Computed values

Within PBEsol, Zr₃Ag₂PdAl₃ [P6̄2m] (lattice fixed to that of Zr₃Rh₂PdAl₃) is found to have a D(E) averaged from about 0.2 eV below to about 0.2 eV above EF of 0.498 states/eV per atom.

Within AM05, NiAuCu₂ [R3m] is found to have a D(E) averaged from about 0.2 eV below to about 0.2 eV above EF of 0.596 states/eV per atom, a Fermi-surface average of vF of 4.929 10⁵ m/s, a spin polarisation near the Fermi level of -19.05 % and a highest spin moment of any atom of 0.196 μB.

Sr₂TaO₄ [I4/mmm] (2 GPa) was studied in LDA, where its D(E) averaged from about 0.2 eV below to about 0.2 eV above EF equals 0.318 states/eV per atom.

Within LDA, K2SeO4 [I4/mmm] (on the lattice of K2TeO4) is found to have a D(E) averaged from about 0.2 eV below to about 0.2 eV above EF of 0.340 states/eV per atom.

AgSn [Pmma] was studied in vdW-DF3-opt1, where its D(E) averaged from about 0.2 eV below to about 0.2 eV above EF equals 0.326 states/eV per atom and its Fermi-surface average of vF equals 10.57 10⁵ m/s.

Sc₂ZnGa [P4/mmm] was studied in r2SCAN+rVV10, where its D(E) averaged from about 0.2 eV below to about 0.2 eV above EF equals 0.603 states/eV per atom and its Fermi-surface average of vF equals 3.881 10⁵ m/s.

Nb₃CrMo₄ [P4/mmm] (lattice fixed to that of Nb₃TiMo₄) was studied in HSE06, where its D(E) averaged from about 0.2 eV below to about 0.2 eV above EF equals 0.454 states/eV per atom.

Within HSE06, LaPtGe₂Si [I4mm] is found to have a D(E) averaged from about 0.2 eV below to about 0.2 eV above EF of 0.213 states/eV per atom.

Within HSE06, 1T-PtTe₂ (ε_biax = -2.4% in the (0001) plane) is found to have a D(E) averaged from about 0.2 eV below to about 0.2 eV above EF of 0.266 states/eV per atom, a Fermi-surface average of vF of 4.285 10⁵ m/s, an elastic strain energy of 13.89 meV/atom and an average of the two in-plane principal stresses (tension taken as positive) of -2.808 GPa.

Within BEEF-vdW, Ni₂AuCd [P4/mmm] ([100] axis strained by +1%, remaining dimensions unchanged) is found to have a D(E) averaged from about 0.2 eV below to about 0.2 eV above EF of 0.955 states/eV per atom, a Fermi-surface average of vF of 2.820 10⁵ m/s, an elastic strain energy of 0.628 meV/atom and a uniaxial stress σ (positive in tension) of 1.736 GPa.

Within HSE06, Ti₂CuAl₃ [R3̄m] (ε_biax = +2.25% in the (112̄0) plane) is found to have a D(E) averaged from about 0.2 eV below to about 0.2 eV above EF of 0.246 states/eV per atom, a spin polarisation near the Fermi level of -61.69 %, a highest spin moment of any atom of 0.880 μB, an elastic strain energy of 12.86 meV/atom and an average of the two in-plane principal stresses (tension taken as positive) of 5.774 GPa.

TaTiMn₄ [F4̄3m] was studied in LDA, where its D(E) averaged from about 0.2 eV below to about 0.2 eV above EF equals 1.683 states/eV per atom and its highest spin moment of any atom equals 0.000 μB.

Within MS-PBEl, Ti2FeH2 [I4/mmm] is found to have a D(E) averaged from about 0.2 eV below to about 0.2 eV above EF of 0.240 states/eV per atom.

Within PBEsol+SOC, Ru₂Cu₃ [I4/mmm] is found to have a D(E) averaged from about 0.2 eV below to about 0.2 eV above EF of 1.022 states/eV per atom.

Ti₂MoCu [P4/mmm] was studied in HSE03+SOC, where its D(E) averaged from about 0.2 eV below to about 0.2 eV above EF equals 0.751 states/eV per atom and its Fermi-surface average of vF equals 3.833 10⁵ m/s.

Sc3Ir2Ni [Cmmm] was studied in r2SCAN+rVV10, where its D(E) averaged from about 0.2 eV below to about 0.2 eV above EF equals 0.456 states/eV per atom.

Within SG4, Ba₂MgAu [P3m1] is found to have a D(E) averaged from about 0.2 eV below to about 0.2 eV above EF of 1.085 states/eV per atom, a Drude ħω_p (rms average over x, y and z) of 2.669 eV, a Drude ħω_p (ab-plane component) of 2.712 eV, a Drude plasma energy ħω_p along the c axis of 2.582 eV, a ρ0λ averaged over transport directions of 21.31 10⁻¹⁶ Ω m² and a ρλ perpendicular to the c-axis of 22.05 10⁻¹⁶ Ω m².

Nb₂Co [I4/mcm] (ε_biax = -3% in the (110) plane) was studied in r2SCAN+rVV10, where its D(E) averaged from about 0.2 eV below to about 0.2 eV above EF equals 0.850 states/eV per atom, its elastic strain energy equals 22.92 meV/atom and its average of the two in-plane principal stresses (tension taken as positive) equals -8.596 GPa.

MgLaNi₂As₂ [P3̄m1] was studied in LDA (VWN), where its D(E) averaged from about 0.2 eV below to about 0.2 eV above EF equals 0.520 states/eV per atom.

LaScIn₄ [P6/mmm] was studied in HSE06 (remark: doubtful), where its D(E) averaged from about 0.2 eV below to about 0.2 eV above EF equals 0.358 states/eV per atom.

Within r2SCAN+SOC, ScAu4Zn3 [P4/mmm] (on the lattice of TiAu4Zn3) is found to have a D(E) averaged from about 0.2 eV below to about 0.2 eV above EF of 0.316 states/eV per atom.

Ca₂Pd₃Si [R3̄m] (ε_biax = +2% in the (112̄0) plane) was studied in PBEsol, where its D(E) averaged from about 0.2 eV below to about 0.2 eV above EF equals 0.340 states/eV per atom, its elastic strain energy equals 9.145 meV/atom and its average of the two in-plane principal stresses (tension taken as positive) equals 3.957 GPa.

Within LDA, MgNi₅ [Cmmm] is found to have a D(E) averaged from about 0.2 eV below to about 0.2 eV above EF of 1.399 states/eV per atom, a spin polarisation near the Fermi level of -61.45 % and a highest spin moment of any atom of 0.414 μB.

Within PBEsol, Ti₆NiAs₂ [P6̄2m] is found to have a D(E) averaged from about 0.2 eV below to about 0.2 eV above EF of 0.794 states/eV per atom, a Voigt–Reuss–Hill shear modulus of 86.65 GPa, a polycrystalline Young's modulus (Hill) of 218.5 GPa, an elastic stiffness c11 of 271.6 GPa, an elastic stiffness c12 of 102.2 GPa and an elastic stiffness c13 of 103.1 GPa.